Compound  Symmetry  Method  Average of the 14 shortest interatomic distances from the Cs site [Å]
Cr1 Cs2 Cu2 Te4  C2/m  r²SCAN  4.016